Simulation summary

Pa2Os (I4/mcm, #140), (332) facet; r2SCAN+rVV10; γ_surf: 1.95 J/m2
calcium magnesium nitride (P-3m1, #164), (0001) facet; r2SCAN; γ_surf: 0.95 J/m2
Zr6RuBi2 (P-62m, #189), (10-10) facet; r2SCAN; γ_surf: 1.25 J/m2
Bi4GeSe7 (P-3m1, #164), (10-14) facet; r2SCAN+rVV10; γ_surf: 0.44 J/m2
Cu2MnAlSe4 (I-4), (213) surface; r2SCAN; γ_surf: 0.53 J/m2
Ti3NbIn2C2 (P3m1, #156), (0001) facet; r2SCAN; γ_surf: 1.85 J/m2
W5N6 (P6_3/mcm, #193), (11-23) facet; r2SCAN+rVV10; γ_surf: 3.12 J/m2
Ca3Ga2P4 (C2/c), (001) surface; r2SCAN+rVV10; γ_surf: 0.85 J/m2
Tc7Ni9 (I4/mmm, #139), (110) facet; r2SCAN; γ_surf: 2.67 J/m2
HgGaSbTe (R3m, #160), (10-11) facet; r2SCAN; γ_surf: 0.42 J/m2
LuRu6P4 (P-6m2, #187), (10-11) facet; r2SCAN; γ_surf: 2.11 J/m2
Hf2CuGe4 (Cmcm, #63), (061) facet; LDA; γ_surf: 1.63 J/m2
Cs2TeO4 (Pnma), (013) surface; r2SCAN; γ_surf: 0.22 J/m2
NiAs2O4 (P4_2/mbc, #135), (110) facet; r2SCAN+U; γ_surf: 0.36 J/m2
MgCu4In (F-43m), (111) surface; r2SCAN; γ_surf: 1.37 J/m2
Sc5As4S (Immm, #71), (010) facet; r2SCAN; γ_surf: 0.70 J/m2
Zn2Fe3CrO8 (R-3m), (02-21) surface; r2SCAN+U; γ_surf: 1.64 J/m2
PtAu7 (Fm-3m, #225), (110) facet; r2SCAN; γ_surf: 1.15 J/m2
CaBeSe2 (I-42d), (211) surface; r2SCAN (remark: perhaps lowered by a distortion); γ_surf: 0.46 J/m2
rubidium hexafluororuthenate(V) (R-3m, #166), (01-12) facet; r2SCAN; γ_surf: 0.15 J/m2
Ti3VC4 (R-3m), (01-18) surface; r2SCAN; γ_surf: 1.59 J/m2
TaBr4Cl (P-1, #2), (10-1) facet; r2SCAN; γ_surf: 0.03 J/m2
Li2Ca6Zn (Fmmm, #69), (010) facet; r2SCAN; γ_surf: 0.50 J/m2
Mo3Fe3C (Fd-3m), (100) surface; r2SCAN; γ_surf: 3.13 J/m2
Nb2VCo3 (P63/mmc), (11-23) surface; r2SCAN; γ_surf: 2.92 J/m2
Sc7Si2Te2 (Imm2, #44), (010) facet; r2SCAN; γ_surf: 0.79 J/m2
MoZn3 (Pm-3m, #221), (110) facet; r2SCAN; γ_surf: 2.27 J/m2
Hf2MoAl3 (P6_3/mmc, #194), (21-30) facet; r2SCAN; γ_surf: 1.91 J/m2
Sc4Ni3Ga (Im-3m, #229), (111) facet, treated as non-magnetic; r2SCAN; γ_surf: 1.57 J/m2
BaMgScF7 (P2_1/c, #14), (11-1) facet; r2SCAN+U; γ_surf: 0.53 J/m2
LaBiO3 (R3c), (12-32) surface; r2SCAN; γ_surf: 0.73 J/m2
SrLaFeSnO6 (Pc), (111) surface; r2SCAN+U; γ_surf: 1.26 J/m2